formula; space group; case; functional; remark; result
4H-SiC; P63mc; Cd on Si's site, 4H polytype, hexagonal (h) Si site, charge +1, 3 unpaired electrons, no free-carrier scattering, 1e20 defects/cm³; PBEsol (partly with r2SCAN force constants) + T-matrix and Boltzmann transport; "the same calculation in r2SCAN missed its lab check on dopants that give free carriers; the defect's scattering is probably a little low; leaves out scattering by the defect's spin or reorientation; from a small supercell, whose images affect the defect strongly; sensitive to a small gap between the defect's levels"; "lattice thermal conductivity perpendicular to the c axis at 300 K 151 W m⁻¹ K⁻¹; κph(300 K) along c 135 W m⁻¹ K⁻¹"
α-Al2O3; -; point defect Ag_{Al}, charge -1, spin 1/2, about C1 symmetry, nucleus: O with 3 Al at 1.79 to 1.91 Å and 1 Ag at 2.08 Å, 2.08 Å from the atom with the most spin; r2SCAN on HSE06 geometries; -; "¹⁷O quadrupole coupling constant 1.76 MHz; net spin within the atom's Voronoi cell 0.064 electrons"
Ir(CH2CHCH2)3* + O* → Ir(CH2CHCH2)2(CH2CHCH)* + OH* on Ir(111) predosed to 5.0 O per nm²; -; simulation cell of 1.61 nm² in the surface plane; rev-vdW-DF2; "this method missed its lab check on clean surfaces' barriers; the barrier may be too high, as the path starts above the reactants' lowest state"; Ea relative to separately adsorbed reactants 1.19 eV
GaP; F-43m; sheared along [11-2] on (111), cell otherwise free to relax; HSE06 on r2SCAN geometries; "the same calculation in r2SCAN missed its lab check; another distortion may set in much earlier"; τ_ideal (est. at r2SCAN γ_peak) 9.18 GPa
Cl-covered Co(0001) surface at θ = 0.25 ML; -; -; RPBE; the added element's arrangement is assumed; work function Φ 4.9 eV
zinc blende CdTe; -; Va_{Cd}–Va_{Cd} center, net charge -2 e; r2SCAN; -; "Bader effective charge of an individual Te atom at a distance of 1.9 Å from the defect center -0.22 e; Te Bader charge averaged over 2 atoms located 3.4 Å from the center of the defect -0.54 e; Te Bader charge averaged over 2 atoms located 3.5 Å from the center of the defect -0.55 e; Cd Bader charge averaged over 2 atoms located 3.9 Å from the center of the defect 0.57 e; Cd Bader charge averaged over 2 atoms located 4.0 Å from the center of the defect 0.58 e; Bader effective charge of an individual Te atom at a distance of 4.1 Å from the defect center -0.30 e"
anatase TiO2; I41/amd; point defect Cr_{Ti}, charge -1, spin 3/2, about D2d symmetry, nucleus: Cr with 6 O at 1.97 to 1.98 Å, part of the defect and with the most spin; DD-PBE0 on HSE06 geometries; -; net spin within the atom's Voronoi cell 2.764 electrons
PtSe2 monolayer on a polar CuBiP2S6 monolayer; -; √3×√3 on 1×1, 30° rotation, polar layer bearing the strain, dipole-toward-PtSe2 state minus dipole-away-from-PtSe2 state; optB86b-vdW; not checked against measurements; "electrostatic potential step change, top minus bottom vacuum 0.622 V; shift in mean atomic-site electrostatic potential of PtSe2 with respect to that of the polar layer 0.387 V"
hydroxylated α-cristobalite SiO2(101) (single silanols, 4.9 OH/nm²); -; band of the bend of OH bonded to Hf and Si (one mode per cell) at the reacting site after the step Hf-O-H* + SiH3(NiPr2) → Hf-O-SiH3* + HNiPr2 (earlier: HfCl4 binds at O-H and loses Cl as HCl, then H2O replaces the grafted group's Cl with OH, releasing HCl (three times)), lateral cell size 1.6 nm²; rev-vdW-DF2; "such values missed their lab check in r2SCAN+rVV10; the product may have lower forms"; band position (harmonic approximation) 984 cm^-1
m-HfO2; -; F_{O}–Lu_{Hf} center, lowest formation energy configuration for each q; HSEsol; not checked against measurements; "Ω_rel at q = 0 4.8 Å³; formation energy sensitivity to equibiaxial tensile strain in the (001) plane for the defect with charge 0, ∂E_form/∂ε -79 meV/%; formation energy change per unit tensile strain under [100] uniaxial stress, defect charge 0 -35 meV/%"
CH3OH(a) → CH2OH(a) + H(a) on Ru(10-15) precovered with 1.2 2,3-dimethylbutadiene/nm²; -; 1.69 nm² cell, dmbd: 2,3-dimethylbutadiene; harmonic transition-state theory on RPBE//rev-vdW-DF2; -; "log10 of the forward rate constant in s⁻¹ at 200 °C 6.9; log10 of the forward rate constant in s⁻¹ at 300 °C 7.7; log10 of the forward rate constant in s⁻¹ at 400 °C 8.3; log10 of the site-normalized backward rate constant in s⁻¹ at unit coverages, 300 °C 4.3"
Si_C near the 4H-SiC(0001)/Al2O3 interface; -; 0.5 Å into 4H-SiC from interface 2, the C face (000-1) against Al2O3, site bonded to 1 O + 3 Si; HSE06; one site in one model; "total spin magnetization in charge state +2 2 μ_B; shortest bond length of the Si atom, to O, charge state +2 1.587 Å; q_IAO(Si), charge state +2 0.66 e; peak single-atom spin from Hirshfeld population analysis, on Si, in the +2 charge state 0.44 μ_B"
gas-phase formation of ZrH2Cl2 and SiH3Cl from ZrHCl3 and SiH4 via ligand exchange; -; -; ωB97M-V//ωB97X-D3(BJ); -; "transmission coefficient κ (Eckart tunneling, highest TS, 100 °C) 1; transmission coefficient κ (Eckart tunneling, highest TS, 200 °C) 1; transmission coefficient κ (Eckart tunneling, highest TS, 300 °C) 1; transmission coefficient κ (Eckart tunneling, highest TS, 400 °C) 1"
sinoite (Si2N2O); -; substitutional vanadium impurity at the Si site, q = -2, S = 3/2, approximately C1 symmetry; HSE06; -; "total net spin on nitrogen atoms 0.21 electrons; total net spin on oxygen atoms 0.07 electrons; total net spin on silicon atoms 0.10 electrons; total net spin on vanadium atoms 2.62 electrons"
zero-bias junction of FE Hf0.5Zr0.5O2(001) (Pca2_1) with V-terminated VN(111) on both sides; -; 8 cation planes thick, ordered alloy, rock-salt VN strained to fit the film, abrupt single-domain model, polarization counted from cubic fluorite, polarized from bottom to top, with one O moved from the film's outermost layer into the electrode at the bottom interface, one per 79 Å², neutral cell, planes counted from the interface that the polarization points away from; r2SCAN+rVV10; "not checked against measurements; an electrode reconstructed; the defect may be spread over several sites"; "band shift due to the defect at cation plane 7, relative to EF 0.02 eV; band shift due to the defect at cation plane 8, relative to EF -0.02 eV"
NiCl2(10-14); -; ligand transfer Cl* + HBr → Br* + HCl, which hands Br to a top Ni atom (originally bonded to 5 Cl), lateral cell area of 1.44 nm²; r2SCAN+rVV10; "this method missed its lab check on barriers; the saddle may be that of another motion"; "barrier height measured from the adsorbed state 1.40 eV; TS energy relative to separated reactants 1.00 eV; reverse reaction barrier with the products still adsorbed 0.18 eV"
the aqueous conversion of [Fe(C2H3O2)3(H2O)3] (octahedral, sextet, ligand bound by 3 carboxyl O) to [Fe(C2H3O2)3(H2O)2] (pentagonal bipyramidal, sextet, ligand bound by 5 carboxyl O); -; "balanced by liquid water; ligand, in any protonation state: acetate"; LC-ωPBE-D3(BJ)/SMD//B3LYP-D4 with no outer waters; not checked against measurements; standard ΔG at 25 °C 11.7 kJ/mol
Ga-Zn-O in the amorphous phase (Ga:Zn at. ratio 1:2); -; "Ga atom (bonded to 4 O; 3.38 Å from the defect) at an O vacancy holding two H (charge 0; as two H on metals; the missing O was bonded to 2 Ga and 1 Zn; nearest metals Zn at 1.7 Å, Ga at 2.3 Å, Ga at 2.3 Å, Zn at 3.4 Å and Ga at 3.4 Å)"; r2SCAN; "not checked against measurements; a learned potential made the glass; with the core hole its sign may differ"; "initial-state Ga 1s core-level shift (CLS) from the mean Ga binding energy in the defect-free film -0.08 eV; Ga 1s binding energy shift without final-state effects, relative to the same atom in the absence of the defect 0.15 eV"
H interstitial near the Si(001) interface with HfSiO4; -; 3.7 Å into the Si from interface 1, the upper (001) face of Si against HfSiO4, bonded to 2 Si at charge +1, bonded to 1 Si at charge -1, Fermi level at the VBM of Si, against H2 molecules; HISS; "one site in one model; its depth differs with its charge; not checked against measurements"; "defect formation energy in charge state +1 0.61 eV; defect formation energy in charge state -1 1.79 eV"
bixbyite In2O3; -; N_{O}–Zn_{In} center, charge state -1, C1 symmetry; HSE06 at r2SCAN's lattice; -; average N–In bond length over 3 bonds to the defect N 2.140 Å
CH3N* → CH3* + N* over the clean Al-terminated D023-ZrAl3(110) surface; -; -; rev-vdW-DF2; this method missed its lab check; activation energy from the adsorbed reactant 1.66 eV
Si(001)-2×1 with all other surface sites capped by H; -; "band of the antisymmetric deformation of GeH3 bonded to Si (mixed with the antisymmetric deformation of GeH3 bonded to Sn; 2 modes per cell) at the reacting site after the step Ge2H6(g) → GeH3* + GeH3* (at the two atoms of one dimer (bare Si and bare Sn)), lateral cell size 2.4 nm²"; r2SCAN+rVV10; the product may have lower forms; "lowest harmonic normal-mode frequency within the band 873 cm^-1; highest harmonic frequency in the band 878 cm^-1"
In-Zn-O in the amorphous phase (In:Zn at. ratio 1:2); -; "O atom (bonded to 1 In and 3 Zn; 3.33 Å from the defect) at an O vacancy (charge +2; the missing O was bonded to 2 In and 2 Zn; nearest metals Zn at 2.2 Å, In at 2.5 Å, Zn at 2.6 Å, In at 2.6 Å and Zn at 3.3 Å)"; r2SCAN; "such values missed their lab check; a learned potential made the glass"; "C_Q (e²qQ/h) of ¹⁷O -2.08 MHz; asymmetry parameter η of the electric field gradient tensor 0.87"
the gas-phase protolysis Nb(CH3O)F4 + CH3OH → Nb(CH3O)2F3 + HF; -; -; ωB97M-V//ωB97X-D3(BJ); -; "transmission coefficient κ (Eckart tunneling, highest TS, 100 °C) 1; transmission coefficient κ (Eckart tunneling, highest TS, 200 °C) 1; transmission coefficient κ (Eckart tunneling, highest TS, 300 °C) 1; transmission coefficient κ (Eckart tunneling, highest TS, 400 °C) 1"